DFT results

At the r2SCAN level, kesterite-type Cu₂ZnGeTe₄ (+0.8% biaxial strain in the (001) plane) shows a V/N of 27.4 A^3/atom.
According to HSE06@PBE, open-framework Si (Si24) (Cmcm) has a computed band-gap energy of 1.06 eV. When it is measured, the band gap is 1.3 eV (orthorhombic o-Si24 (CAS zeolite type), quasidirect, approximate).
According to LDA, TaTi₂NbSi₈ (Amm2) has a density of states N(E) averaged over approximately E_F ± 0.4 eV of 0.411 states/eV per atom.
At the PBEsol level, Fe3CoB4 (Pm) shows a density of states N(E) averaged over approximately E_F ± 0.2 eV of 0.714 states/eV per atom, a spin polarisation of the electronic states near the Fermi level of -74.19 % and a maximum local spin moment of 1.194 Bohr magnetons.
According to PBEsol, Cd₃HgS₃Se (Pm) (+1.5% uniaxial strain along [001]) has a reciprocal of the direction-averaged inverse hole effective mass of 0.134 m₀, an E_strain of 0.776 meV atom⁻¹ and a uniaxial stress (tension positive) of 0.712 GPa.
At the PBE level, L10 MnGa (at 9 GPa) shows an a of 2.675 angstrom, a unit-cell parameter c of 3.561 angstrom, a crystal density of 8.124 g cm⁻³, an average distance from each atom to its closest neighbor of 2.598 angstrom, a distance from gallium to the closest atom in its first coordination shell of 2.598 angstrom and a distance from Ga to its farthest first-shell neighbor of 2.675 angstrom.
According to SevenNet-l3i5 (machine-learned potential), KInH₂O₂ (Amm2) has an enthalpy of formation of -1.02 eV/atom.
According to PBEsol, K2TeCl6 (Fm-3m) (at 1 GPa) has a computed lowest direct bandgap of 2.580 eV.